YSc2In2N5 (R-3m), neutral Sc vacancy, 30-atom cell, from the pure elements by PBEsol => formation energy 9.39 eV
orthorhombic ordered Hf₀.₅Zr₀.₅O₂(010) surface (No. 65), d_slab = 3.5 Å by PBE => surface energy 1.84 J m⁻²
ilmenite-type MgSnO3 (R-3), (11-20) surface, 8.0 Å film by revPBE+D3(BJ) => E_vac − E_CBM 5.11 eV
monoclinic TiAl₃ (No. 12), hafnium-on-titanium substitution, 1/6 substitution by r²SCAN => DOS within ~0.4 eV of E_F 0.533 states/eV per atom
cubic Cu(111) surface (No. 225), d_slab = 10.3 Å by PBEsol => surface energy 1.62 J m⁻² [experiment: Cu (Fm-3m): mean surface energy = 1.65 J/m²]
trigonal VNbCN (No. 156) by PET-OMat-S (machine-learned potential) => formation energy -0.71 eV per atom
TiTaAlC (P63mc), (11-20) surface, 7.7 Å film by PET-MAD-S 1.6 (machine-learned potential) => surface energy 2.80 J m⁻²
monoclinic ordered Mg₀.₅Hg₀.₅I₂ (No. 11) by PBE+D3(BJ) => lattice parameter along the a axis 8.662 Å, lattice constant b 4.355 Å, c lattice constant 13.36 Å
hexagonal ordered InSe₀.₅S₀.₅ (No. 186), atomically thin sheet, 2L by HSE06@PBE => calculated band gap E_g 1.84 eV
rhombohedral LiFe₆Ge₄(0001) surface (No. 166), d_slab = 19.2 Å by PBEsol => mean NN distance 2.428 Å, film thickness t from the outermost nuclear positions 17.85 Å, shortest interatomic distance d_min 2.408 Å
monoclinic Ge₂BiSbTe₅(010) surface (No. 8), d_slab = 9.3 Å by HSE06@PBE (remark: doubtful: differences from other cells or methods may come from unequal k-meshes, smearings or other settings) => ionization energy 4.97 eV
γ-Y₂Si₂O₇(010) surface, d_slab = 16.2 Å by PBEsol => ionization energy 6.54 eV
GaAl₂P₃, (010) slab, ~12 Å slab cut parallel to {110} of the cubic parent structure, with As occupying the outermost P sites by RPBE+D3 => E_vac − E_CBM 4.08 eV
tetragonal Ge₂SiC (No. 115), neutral antisite germanium on the silicon sublattice, 32-atom supercell, elemental reference states by r2SCAN+D3(BJ) (remark: doubtful: it includes the strain energy of another functional's geometry) => formation energy 0.10 eV
Cd2HgCl6, neutral Cd vacancy in a sheet, 27-atom cell by HSE06@PBE => ionization energy 8.78 eV
orthorhombic GaAl₂PAs₂ (No. 44) by RPBE+D3 (remark: doubtful: it includes the strain energy of another functional's geometry) => formation energy -0.48 eV per atom